Computed values

formula; system; method; remark; transition-state energy relative to the gas-phase reactant [eV]
Si2H6* → 2 SiH3* on N(CH3)2-precovered Mo(321) (3.6 N(CH3)2/nm²); periodic surface cell of 1.11 square nanometres; r2SCAN+rVV10//rev-vdW-DF2; "the same calculation in rev-vdW-DF2 missed its lab check on clean surfaces' barriers; the layer rearranges into a higher form than its reference, and a lower one may exist; getting through the layer probably has a higher barrier; only an estimate, as no saddle converged; the top lies below the separated reactants or products"; -0.60